Compound; Symmetry; Functional; Result
SrCuGa2; Cmcm; r²SCAN; resistivity times mean free path along worst axis 19.2 ×10⁻¹⁶ Ω m²
Ge₁₁Si₁₈As₃; P1; r²SCAN; resistivity times mean free path along worst axis 85.4 ×10⁻¹⁶ Ω m²
Ir₂NiGa; P4/mmm; r²SCAN; resistivity times mean free path along worst axis 18.7 ×10⁻¹⁶ Ω m²
La₂Au₄Zn₃Ga; P-4m2; r²SCAN; resistivity times mean free path along worst axis 28.3 ×10⁻¹⁶ Ω m²
Cr₃CoB₃; Cmcm; r²SCAN; resistivity times mean free path along worst axis 42.7 ×10⁻¹⁶ Ω m²
Rh₂Zn₂B; P4/mbm; r²SCAN; resistivity times mean free path along worst axis 46.1 ×10⁻¹⁶ Ω m²
Ca2InAl; Amm2; r²SCAN; resistivity times mean free path along worst axis 49.4 ×10⁻¹⁶ Ω m²
Cr6O11; P-1; r²SCAN+U; "resistivity times mean free path along worst axis 74.5 ×10⁻¹⁶ Ω m²; spin polarisation of current 100 %"